compound; space group; method; result
In₅SnAs₃Te; P1; PET-OMat-S (machine-learned potential); "VRH shear modulus G 19.63 GPa; Young's modulus (Voigt–Reuss–Hill average) 50.56 GPa; maximum zone-centre phonon frequency ω_max of the modelled cell 203.3 cm-1; ν_VRH 0.288; longitudinal sound velocity vl (polycrystalline) 3.525 km/s; vt (polycrystal) 1.925 km/s"
KNaH₂; P4/mmm; r2SCAN+D3(BJ); "VRH shear modulus G 15.34 GPa; Young's modulus (Voigt–Reuss–Hill average) 36.39 GPa; mixing energy relative to KH and NaH in the Fm-3m structure 60.76 meV/atom; ν_VRH 0.186; longitudinal sound velocity vl (polycrystalline) 5.183 km/s; vt (polycrystal) 3.219 km/s"
WPt₅Zn₄; P4/mmm; PET-OMat-S (machine-learned potential); "VRH shear modulus G 69.49 GPa; Young's modulus (Voigt–Reuss–Hill average) 185.2 GPa; elastic modulus C11 307.6 GPa; elastic modulus C12 104.8 GPa; elastic modulus C13 152.2 GPa; elastic modulus C33 226.9 GPa"
Co₄As₃PS₄; Cm; PET-OMat-S (machine-learned potential); "VRH shear modulus G 88.67 GPa; Young's modulus (Voigt–Reuss–Hill average) 218.2 GPa; maximum zone-centre phonon frequency ω_max of the modelled cell 382.4 cm-1; mixing energy relative to CoPS and CoAsS in the Pmn21 structure 7.224 meV/atom; ν_VRH 0.230; longitudinal sound velocity vl (polycrystalline) 6.569 km/s"
Co4InSn4Pb3; Amm2; SevenNet-l3i5 (machine-learned potential); "VRH shear modulus G 18.11 GPa; Young's modulus (Voigt–Reuss–Hill average) 50.70 GPa; maximum zone-centre phonon frequency ω_max of the modelled cell 190.3 cm-1; mixing energy relative to CoInSn and CoSnPb in the P4/mbm structure 7.828 meV/atom; ν_VRH 0.400; longitudinal sound velocity vl (polycrystalline) 3.284 km/s"
Ra₂CaSeO₆; Fm-3m; DFT-PBEsol; "VRH shear modulus G 68.16 GPa; Young's modulus (Voigt–Reuss–Hill average) 171.3 GPa; elastic modulus C11 205.8 GPa; elastic modulus C12 73.31 GPa; elastic modulus C44 69.48 GPa"
Pd7Au5; C2/m; EAM (force field); "VRH shear modulus G 36.96 GPa; Young's modulus (Voigt–Reuss–Hill average) 103.6 GPa; ν_VRH 0.402; longitudinal sound velocity vl (polycrystalline) 3.842 km/s; vt (polycrystal) 1.556 km/s; Debye temperature ΘD from the average sound velocity 209.6 K"
Hf2Sn; I4/mcm; PET-OMAD-S (machine-learned potential); "VRH shear modulus G 58.03 GPa; Young's modulus (Voigt–Reuss–Hill average) 149.2 GPa; elastic modulus C11 178.7 GPa; elastic modulus C12 85.78 GPa; elastic modulus C13 68.84 GPa; elastic modulus C33 241.6 GPa"
KLiSe; P4/nmm; DFT-PBEsol; "VRH shear modulus G 16.24 GPa; Young's modulus (Voigt–Reuss–Hill average) 40.39 GPa; elastic modulus C11 53.08 GPa; elastic modulus C12 10.18 GPa; elastic modulus C13 17.59 GPa; elastic modulus C33 39.69 GPa"
Ba₂AuO₂I; R-3m; MACE-MPA-0 (machine-learned potential); "VRH shear modulus G 12.60 GPa; Young's modulus (Voigt–Reuss–Hill average) 34.14 GPa; elastic modulus C11 57.14 GPa; elastic modulus C12 31.77 GPa; elastic modulus C13 26.41 GPa; elastic modulus C33 69.02 GPa"
AlIn₄NAs₃Sb; Cm; PET-OMAD-S (machine-learned potential); "VRH shear modulus G 25.03 GPa; Young's modulus (Voigt–Reuss–Hill average) 65.84 GPa; maximum zone-centre phonon frequency ω_max of the modelled cell 461.6 cm-1; ν_VRH 0.316; theoretical Vickers hardness (Hv, empirical model) 3.779 GPa; longitudinal sound velocity vl (polycrystalline) 4.035 km/s"
MgPdGa; I4mm; MACE-MPA-0 (machine-learned potential); "VRH shear modulus G 27.17 GPa; Young's modulus (Voigt–Reuss–Hill average) 72.72 GPa; elastic modulus C11 93.56 GPa; elastic modulus C12 79.54 GPa; elastic modulus C13 64.02 GPa; elastic modulus C33 81.86 GPa"
NiNbP₂; P6₃/mmc; PET-OMat-S (machine-learned potential); "VRH shear modulus G 100.8 GPa; Young's modulus (Voigt–Reuss–Hill average) 251.9 GPa; elastic modulus C11 290.9 GPa; elastic modulus C12 133.6 GPa; elastic modulus C13 88.92 GPa; elastic modulus C33 304.6 GPa"
Cs2SnCl4Br2; I4/mmm; DFT-PBEsol; "VRH shear modulus G 6.11 GPa; Young's modulus (Voigt–Reuss–Hill average) 15.44 GPa; elastic modulus C11 20.11 GPa; elastic modulus C12 5.26 GPa; elastic modulus C13 7.86 GPa"
HfCoPt2; I4/mmm; PET-OMat-S (machine-learned potential); "VRH shear modulus G 82.66 GPa; Young's modulus (Voigt–Reuss–Hill average) 218.2 GPa; elastic modulus C11 256.0 GPa; elastic modulus C12 180.4 GPa; elastic modulus C13 158.4 GPa; elastic modulus C33 313.3 GPa"
Na2YScSe4; P2/m; PET-OMAD-S (machine-learned potential); "VRH shear modulus G 26.72 GPa; Young's modulus (Voigt–Reuss–Hill average) 66.22 GPa; ν_VRH 0.239"